Compound & Case & Method & Result \\
\hline
gaseous GaMe2(SMe) & name: (methanethiolato)dimethylgallium & ωB97X-D3(BJ) & Ga–C distance (center to ligand) 1.960 Å; Ga–S distance 2.197 Å; angle C-Ga-C 127 deg; minimum C-Ga-S angle 116 deg; θ_max(C–Ga–S) 117 deg \\
gas-phase ligand-exchange TS for Ga(CH3)3 + SiH2I2 → Ga(CH3)2I + SiH2ICH3 & singlet PES & ωB97X-D3(BJ) & breaking Ga–C bond length 2.37 Å; Mayer bond index of the breaking Ga···C bond 0.29; breaking Si–I bond length 2.59 Å; Mayer bond index of the breaking Si···I bond 0.78; r(Ga–I) for the bond being formed 2.61 Å; Mayer bond order between the bond-forming Ga and I atoms 0.60 \\
gaseous Ga(CH2tBu)Cl2 & - & PBE0-D3(BJ) & Ga-C bond distance, center to ligand 1.945 Å; Ga-Cl bond distance, center to ligand 2.136 Å; IAO charge on the central Ga 0.82 e; Bader partial charge on the Ga centre 1.46 e \\
reactant-side complex (gas-phase ligand exchange, Ga(C2H5)3 + AlCl3 → Ga(C2H5)2Cl + Al(C2H5)Cl2) & multiplicity = 1 & ωB97X-D3(BJ) & r_Ga–C (bond cleaved in the reaction) 2.00 Å; bond order (Mayer) of the Ga–C bond broken on going from reactants to products 0.91; r_Al–Cl (bond cleaved in the reaction) 2.13 Å; bond order (Mayer) of the Al–Cl bond broken on going from reactants to products 1.05; gallium–chlorine distance for the bond that the reaction forms 2.69 Å; Ga–Cl Mayer BO (bond made in the reaction) 0.21 \\
gaseous GaMe2(Me-amd)⁺ & doublet, cation of: (N,N'-dimethylacetamidinato)dimethylgallium & ωB97X-D3(BJ) & Ga–C distance (center to ligand) 1.942 Å; Ga–N distance (center to ligand) 2.149 Å; angle C-Ga-C 139 deg; angle C-Ga-N 108 deg; angle N-Ga-N 60 deg \\
gaseous GaMe(OMe)2 & name: dimethoxo(methyl)gallium & ωB97X-D3(BJ) & Ga–C distance (center to ligand) 1.944 Å; minimum center–ligand bond length r(Ga–O) 1.777 Å; maximum Ga–O distance (central atom to ligand) 1.790 Å; minimum C-Ga-O angle 123 deg; θ_max(C–Ga–O) 125 deg; angle O-Ga-O 112 deg \\
gaseous [GaMe2Br]2 & - & PBE0-D3(BJ) & Ga-C bond distance, center to ligand 1.944 Å; Ga-Br bond distance, center to ligand 2.537 Å; IAO charge on the central Ga 0.76 e; Bader partial charge on the Ga centre 1.34 e; interatomic distance between the two central atoms 3.497 Å \\
gaseous GaMe(NH2)2⁺ & doublet, cation of: diamido(methyl)gallium & ωB97X-D3(BJ) & Ga–C distance 1.919 Å; minimum center–ligand bond length r(Ga–N) 1.779 Å; maximum Ga–N distance (central atom to ligand) 2.055 Å; minimum C-Ga-N angle 112 deg; θ_max(C–Ga–N) 148 deg; angle N-Ga-N 100 deg \\
gas-phase formation of Ga(C2H5)2(SiH3) and SiH3CH2CH3 from Ga(C2H5)3 and Si2H6 by silylation & - & ωB97X-D3(BJ) & first reactant's reacting Ga–C bond length 1.98 Å; Mayer bond order (MBO) of the reactive Ga–C bond in the first reactant 1.01; Hirshfeld charge of Ga in the first reactant 0.50 e; reactive silicon–silicon bond length in the second reactant 2.33 Å; Mayer bond index of the reacting Si–Si bond of the second reactant 0.95; Hirshfeld charge of the reacting Si atom in the second reactant 0.2 e \\
gaseous GaMe(SMe)⁻ & singlet, anion of: (methanethiolato)(methyl)gallium & ωB97X-D3(BJ) & Ga–C distance (center to ligand) 2.082 Å; Ga–S distance 2.361 Å; angle C-Ga-S 93 deg \\
gaseous GaPhCl2 & - & PBE0-D3(BJ) & Ga-C bond distance, center to ligand 1.916 Å; Ga-Cl bond distance, center to ligand 2.128 Å; IAO charge on the central Ga 0.83 e; Bader partial charge on the Ga centre 1.49 e \\
gaseous GaMe2(AsH3) & name: (arsine)dimethylgallium & ωB97X-D3(BJ) & Ga–C distance (center to ligand) 1.997 Å; Ga–As distance 2.637 Å; angle As-Ga-C 101 deg; angle C-Ga-C 120 deg \\
gaseous GaMe3(NMe3) & name: trimethyl(trimethylamine)gallium & ωB97X-D3(BJ) & Ga–C distance (center to ligand) 1.995 Å; Ga–N distance 2.173 Å; angle C-Ga-C 116 deg; angle C-Ga-N 101 deg \\
gaseous GaMe(OEt)⁻ & singlet, anion of: ethoxo(methyl)gallium & ωB97X-D3(BJ) & Ga–C distance (center to ligand) 2.076 Å; Ga–O distance 1.922 Å; angle C-Ga-O 93 deg \\
gaseous GaMe(SH)⁻ & singlet, anion of: methyl(sulfanyl)gallium & ωB97X-D3(BJ) & Ga–C distance 2.082 Å; Ga–S distance 2.397 Å; angle C-Ga-S 92 deg \\
gaseous Ga(iPr)2⁺ & singlet, cation of: diisopropylgallium & ωB97X-D3(BJ) & Ga–C distance (center to ligand) 1.944 Å; angle C-Ga-C 180 deg \\